Computed values

With LDA, we obtain for SO3 (space group R-3c) a highest Γ-point phonon frequency of the simulation cell of 753.5 1/cm.
Calculations on Ba4Mg2P3Cl3 (space group C2/m) with PBEsol yield a lattice parameter along the a axis of 18.41 Å, a unit cell dimension b of 4.396 Å, a unit cell dimension c of 9.544 Å, a calculated density of 3.539 g/cm3, an average nearest-neighbor distance of 2.763 Å and a conventional unit cell angle β of 104.5 °.
Calculations on GaAl$_{2}$N$_{3}$ (space group Cm) with r2SCAN yield a lattice parameter along the a axis of 11.47 Å, a unit cell dimension b of 3.133 Å and a unit cell dimension c of 7.415 Å.
Calculations on the (100) InGa$_{2}$As$_{3}$ surface (space group Imm2) (8.1 Å film) with LDA yield a conduction band minimum below the vacuum level of 4.19 eV.
With HSE06, we obtain for bulk Janus 3R-MoSSe a computed E$_{g}$ (direct) of 2.143 eV.
With r2SCAN, we obtain for a neutral Se-on-S antisite (next to 2 Mg and 4 Pb) in Mg2Pb2SSe3 (space group P1) (32-atom cell, from the pure elements) a defect formation enthalpy ΔH$_{f}$ of 0.14 eV.
Calculations on the (100) Zn$_{3}$STe$_{2}$ surface (space group I$\bar{4}$m2) (6.3 Å film) with SevenNet-l3i5 (machine-learned potential) yield a surface energy of 0.26 J/m².
Calculations on Li4Fe4P2SbAs (space group I4mm) with PBE (remark: doubtful: the average over energy may be far from the value at the Fermi level itself, and can even change the other way) yield a DOS near E$_{F}$ (about ±0.4 eV) of 0.564 states/eV per atom.
With PBE, we obtain for Pb substituting for Bi (site 2 of 2) in Bi2FeAlO6 (space group R3) (1 in 6) a substitution energy of 0.97 eV.
Calculations on the (010) In$_{4}$GaPAs$_{4}$ surface (space group Imm2) (4.2 Å film) with SevenNet-0 (machine-learned potential) yield a surface energy of 0.38 J/m².
Calculations on a 2D sheet of boron nitride (space group P$\bar{6}$m2) (2 layers) with rVV10 (remark: doubtful) yield an ionization potential of 5.90 eV.
With PET-MAD-S 1.6 (machine-learned potential), we obtain for Al$_{5}$Ga$_{3}$As$_{4}$Sb$_{4}$ (space group Pm) an atomic volume of 26.0 Å³ per atom.
Calculations on a neutral P-on-Al antisite in Al2PAs (space group P-4m2) (32-atom cell) with PBE yield a mean radial shift ⟨Δr⟩ of the defect's first neighbours (negative if inward) of 0.054 Å and a maximum host-atom displacement of 0.103 Å.
With PBE, we obtain for a neutral vacant indium site in CdInGaO$_{4}$ (space group Imma) (28-atom cell) a mean radial shift ⟨Δr⟩ of the defect's first neighbours (negative if inward) of 0.157 Å and a maximum host-atom displacement of 0.199 Å.
Calculations on SnGeO4 (space group I41md) with rigid-ion Morse (force field) yield an atomic volume of 10.7 Å³ per atom.
Calculations on RhCo (space group R-3m) with PBE yield a net spin moment of 1.21 μB/atom.
Calculations on potassium substituting for barium in BaAlBO$_{3}$F$_{2}$ (space group P$\bar{6}$2c) (1 in 6) with PBEsol yield a total spin moment m$_{s}$ of the cell of 1 μB and a maximum site-projected spin moment of 0.043 μB.
With rVV10, we obtain for manganese(II) chloride (space group C2/m) a maximum site-projected spin moment of 4.340 μB.
Calculations on In substituting for Ti in ScTi3N4 (space group Pm-3m) (1 in 12) with revPBE yield a DOS near E$_{F}$ (about ±0.4 eV) of 0.373 states/eV per atom.
Calculations on the (110) RuTi surface (space group Pm$\bar{3}$m) (10.7 Å film) with PBEsol yield a DOS near E$_{F}$ (about ±0.2 eV) of 0.661 states/eV per atom.
Calculations on ordered Al$_{0.25}$In$_{0.75}$As (space group P$\bar{4}$3m) with PBEsol yield a G$_{VRH}$ of 29.31 GPa, an isotropic Young's modulus in the Voigt–Reuss–Hill (VRH) scheme of 75.58 GPa, a ΔE$_{mix}$ vs. F$\bar{4}$3m InAs and F$\bar{4}$3m AlAs of 8.241 meV per atom, a VRH Poisson's ratio of 0.289, a Vickers hardness H$_{V}$ from an empirical formula of 4.426 GPa and an aggregate compressional wave velocity V$_{P}$ of 4.358 km s⁻¹.
With optB88-vdW, we obtain for the (001) surface of AuGa (space group Pnma) (6.5 Å film) a work function of 4.20 eV.
Calculations on Ni$_{6}$CuAu$_{5}$ (space group Pmm2) with PBEsol yield a calculated density of 12.93 g/cm3, an average nearest-neighbor distance of 2.472 Å, a lattice parameter along the a axis of 4.224 Å, a unit cell dimension b of 4.955 Å, a unit cell dimension c of 8.594 Å and a mean Au–neighbor distance (6 nearest neighbors) of 2.529 Å.
With PBE, we obtain for Ti substituting for Y in YAlO3 (space group Imma) (1 in 8) a substitution energy of 3.29 eV.
Calculations on the (11$\bar{2}$0) lanthanum copper oxysulfide surface (space group P$\bar{6}$m2) (4.0 Å film) with PBE+U+D3 yield a surface energy of 0.60 J/m².
Calculations on the (001) SnBi surface (space group Cmce) (6.5 Å film) with r2SCAN yield a computed band gap of 0.00 eV.
Calculations on the (001) CoNiGeSi surface (space group P2$_{1}$/m) (5.9 Å film) with PBE yield a surface energy of 1.56 J/m².
Calculations on a sheet of 2H-WTe2 (space group P63/mmc) (1 layer) with LDA yield a conduction band minimum below the vacuum level of 3.73 eV.
With PBE, we obtain for the (100) rock-salt germanium telluride surface (12.0 Å film) an ionization potential of 4.07 eV.
Calculations on the (100) surface of NaLaTi2O6 (space group I-42m) (5.5 Å film) with PBE yield a surface energy of 0.72 J/m².
With revPBE, we obtain for the (110) surface of TiCo2Al2 (space group I4mm) (7.9 Å film) (remark: doubtful: it includes the strain energy of another functional's geometry) a surface energy of 1.90 J/m².
Calculations on zirconium substituting for aluminum in YAl$_{2}$N$_{3}$ (space group P$\bar{3}$m1) (1 in 8) with PBE yield a computed largest energy gap near the Fermi level of 0.479 eV and a computed occupied-unoccupied gap of 0.000 eV.